According to r2SCAN+rVV10, Ir2CsAs2 [No. 139] has a magnetization M of 0.0 μ_B/atom.
According to r²SCAN, SmFe2Si2 [I4/mmm] has an incompressibility of 125 GPa.
According to r²SCAN, an AlMnTi(103) slab [No. 74] has a specific surface energy of 1.8 J/m^2.
At the r²SCAN level, a Cr5B3(114) slab [No. 140] (NM calculation) shows a specific surface energy of 3.7 J/m^2.
At the r2SCAN+rVV10 level, sillenite-type AlBi12O20 shows a mean atomic volume of 15 Å^3/atom.
According to r²SCAN, Sn11HfCa18O42 [No. 1] has a shear modulus G of 72 GPa and a tensile modulus of 185 GPa.
According to r2SCAN+rVV10, a hexagonal magnesium diboride(10-13) slab has a work function Φ of 4.5 eV.
According to r2SCAN+rVV10, CaTa2F12 [P21] has an incompressibility of 17 GPa.
According to r²SCAN, ZrHf2N [No. 194] has a magnetization M of 0.0 μ_B/atom.
According to HSE, NiCa2NaCl3 [No. 123] has a calculated E_g^dir of 2.11 eV.
At the r²SCAN level, an Al3Ni2Lu(11-20) slab [No. 191] (NM calculation) shows a specific surface energy of 1.8 J/m^2.
At the r2SCAN+U level, NiBF5 [No. 85] shows a magnetization M of 0.0 μ_B/atom.
At the r²SCAN level, SnCs2TeSe2 [No. 12] shows a volumetric mass density of 4.26 g/cm³, a decomposition energy (negative if stable) of -3 meV per atom and an atomisation energy per atom of 3.03 eV/atom.
At the GGA-PBEsol level, Sc24KB12Sb6N15 [No. 162] shows a volumetric mass density of 4.55 g/cm³, a decomposition energy (negative if stable) of 34 meV per atom and a density of states at the Fermi level of 0.19 per eV per atom.
At the r²SCAN level, Li8ZnBe7O12 [P1] shows a volumetric mass density of 2.83 g/cm³, a decomposition energy (negative if stable) of 44 meV per atom and an atomisation energy per atom of 5.07 eV/atom.
According to r2SCAN+rVV10, Sr7PbS8 [Fm-3m] has a mean atomic volume of 27 Å^3/atom.
According to r²SCAN, Al11ZnAgCa3Te20 [No. 1] has a mean atomic volume of 32 Å^3/atom.
At the r2SCAN+U+rVV10 level, Co3Mn4O14 [C2] shows a mean atomic volume of 11 Å^3/atom.
At the r²SCAN level, LiBeN [F-43m] shows a shear modulus G of 105 GPa and a tensile modulus of 260 GPa.
At the r2SCAN+rVV10 level, In11GdGe6Te36 [No. 1] shows a mean atomic volume of 37 Å^3/atom.
According to r2SCAN+rVV10, Ta7Se2S [No. 12] has a mean atomic volume of 18 Å^3/atom.
According to r²SCAN, InRu2Y2 [No. 127] has a heat of formation of -0.4 eV/atom.
At the r2SCAN+rVV10 level, a neutral sulfur monovacancy in Ba7PoS6 [No. 148] (S-rich growth conditions) shows a defect formation enthalpy ΔH_f of 4.9 eV.
According to r²SCAN, Ir4LaCsGe2Si2 [No. 99] has a shear modulus G of 28 GPa and a tensile modulus of 74 GPa.